Computed values

Al10Si2O19 (Pm, #6); DFT (r2SCAN); shear modulus 71.9 GPa; Young's modulus 179 GPa; Poisson ratio 0.25; density 3.03 g/cm³; hydrostatic bulk modulus 109 GPa; universal anisotropy index 0.94; vs measured: Al5SiO9.5 (alloy, mullite, Pbam): density 3.11 g/cm³ (single crystal, 298 K), bulk modulus 169.4 GPa (single crystal, 298 K, derived from single-crystal elastic constants, Brillouin spectroscopy)
Ca2CuZn3Al4 (P-4m2); DFT (r2SCAN); mean Bader basin volume (Ca) 14.4 Å³; mean Bader basin volume (Cu) 22.4 Å³; mean Bader basin volume (Zn) 25.8 Å³; mean Bader basin volume (Al) 15.0 Å³
Tl2HgPaI6 (R3, #146); r2SCAN+rVV10; distance to the next valence band of its spin 1.04 eV; distance to the valence top of the other spin 1.04 eV
Am2Ta2O7 (Fd-3m, #227); DFT (r2SCAN); formation energy -3.15 eV/atom